r2SCAN run on RuSi (space group Pm-3m), Sc on Si's site finished: partial charge on scandium from Bader analysis = 1.47 e, μ(Sc) = 0 μB, defect relaxation volume = 5.3 Å3, nearest Sc–Ru separation = 2.61 Å, nearest Sc–Si separation = 2.90 Å